Simulation summary

r²SCAN gives LaTa₂Ge₂ (lanthanum tantalum germanide) in No. 139 (+1.5% biaxial strain in the (100) plane) a near-Fermi-level density of states (DOS, window half-width ≈ 0.2 eV) of 0.304 states/eV per atom, a total energy per atom referenced to zero strain of 3.882 meV atom⁻¹ and a ⟨σ∥⟩ (tension positive) of 1.954 GPa.
GGA-PBEsol gives Pu₃Ge (plutonium germanide) in No. 99 a net magnetization of 0.0 Bohr magnetons per atom.